First-principles data

Task: estimate the r2SCAN meta-GGA result for the manganese titanium nitride Mn2TiN3 in P-3m1.
Answer: computed band gap 0.00 eV

Task: estimate the HSEsol result for the calcium scandium aluminum oxide CaScAl3O7 in P-1.
Answer: net moment 0.00 μB/atom

Q: What does r2SCAN+rVV10 give for RbB5C in P31?
A: The volume is 10.3 Å³/atom.

Q: What does r2SCAN meta-GGA give for MgCrPt4 intermetallic in P4/mmm (remark: the magnetic order is undecided)?
A: The net moment is 0.00 μB/atom.

Q: What does r2SCAN meta-GGA give for Ni2Pt intermetallic in I4/mmm?
A: The volume is 12.3 Å³/atom.

Task: estimate the r2SCAN meta-GGA result for the thulium silver sulfide TmAgS2 in P-421m.
Answer: energy of formation -1.56 eV/atom

Task: estimate the r2SCAN meta-GGA result for the (11-20) LiNbO3-type magnesium metastannate surface.
Answer: ionization energy 7.04 eV

Q: What does r2SCAN meta-GGA give for La2SiON2Cl2 in I-4?
A: The volume is 18.7 Å³/atom.

Task: estimate the r2SCAN+rVV10 result for PSeBr in P21/c.
Answer: volume 27.6 Å³/atom

Q: What does r2SCAN+U+rVV10 give for the (0001) TlNi2GeO7As surface in R-3?
A: The surface energy is 0.17 J/m2.

Task: estimate the r2SCAN+rVV10 result for the tin telluride SnTe5 in P2/m.
Answer: energy of formation -0.06 eV/atom

Task: estimate the r2SCAN meta-GGA result for CuHg2Ga intermetallic in I4/mcm.
Answer: density 11.16 g/cm³, energy above competing phases 124 meV/atom, cohesive energy 1.85 eV/atom and states at Fermi level 0.36 per eV per atom

Task: estimate the r2SCAN meta-GGA result for the (101) surface of Zr4MoGe3 in I4/mcm.
Answer: surface energy 1.92 J/m2

Task: estimate the r2SCAN meta-GGA result for AgAl12 intermetallic in R-3.
Answer: net moment 0.00 μB/atom

Q: What does r2SCAN+rVV10 give for LiCl·H2O in Pmma?
A: The bulk modulus is 32 GPa.

Q: What does r2SCAN meta-GGA give for the (001) Mo3Ge2Si4 surface in I4/mmm?
A: The surface energy is 1.41 J/m2.

Task: estimate the G0W0 with spin-orbit coupling result for zinc tantalate in P-31m.
Answer: computed band gap 5.12 eV
Measurements on ZnTa2O6 (Pbcn) find a band gap of 4.36 eV.

Task: estimate the r2SCAN meta-GGA result for the (10-12) surface plane of aluminum niobium nitride AlNb4N5 in P63/mmc.
Answer: surface energy 2.96 J/m2

Q: What does r2SCAN meta-GGA give for Sc3Zr3In2 intermetallic in R-3m?
A: The bulk modulus is 81 GPa.

Q: What does r2SCAN meta-GGA give for the (100) surface of Ti2BN in Cm?
A: The surface energy is 2.87 J/m2.

Q: What does RPBE give for the tantalum tungsten boride Ta2WB2 in Pmmn (remark: −1.70 eV and −1.72 eV on other faces)?
A: The adsorption energy of N by RPBE is -2.53 eV.

Task: estimate the r2SCAN meta-GGA result for the (11-20) surface of NiCuGe in P63/mmc (no spin).
Answer: surface energy 1.05 J/m2

Q: What does r2SCAN meta-GGA give for WCu3AsSe3 in Pma2?
A: The shear modulus is 26 GPa and the Young's modulus is 65 GPa.

Q: What does G0W0 from r2SCAN give for the barium strontium titanium oxide Ba7SrTi8O24 in I4mm?
A: The computed band gap by G0W0 is 3.53 eV.

Q: What does r2SCAN meta-GGA give for lanarkite-type dilead molybdate?
A: The density is 7.01 g/cm³, the energy above competing phases is -4 meV/atom and the cohesive energy is 4.98 eV/atom.
Experimentally, it has a density of 7.1 g/cm³ (single crystal).

Task: estimate the HSE06 hybrid DFT result for silicon ditelluride in Fdd2.
Answer: computed band gap 1.78 eV

Q: What does r2SCANh give for CuIn15Si7O40S in Pm (remark: the magnetic order is undecided)?
A: The largest atomic moment is 0.41 μB and the magnetisation is 0.01 T.

Q: What does r2SCAN+rVV10 give for barium aluminum tantalate in Fm-3m?
A: The energy of formation is -3.38 eV/atom.

Q: What does r2SCAN meta-GGA give for LiMgTiSbO6 in R3?
A: The shear modulus is 104 GPa and the Young's modulus is 258 GPa.

Q: What does r2SCAN meta-GGA give for Au13Ga2 intermetallic in P31m?
A: The energy of formation is -0.03 eV/atom.

Task: estimate the r2SCAN meta-GGA result for the manganese molybdenum nitride MnMoN2 in Pbcm.
Answer: bulk modulus 252 GPa

Q: What does r2SCAN meta-GGA give for the barium copper thorium sulfide Ba2Cu2ThS5 in C2/m?
A: The shear modulus is 30 GPa and the Young's modulus is 76 GPa.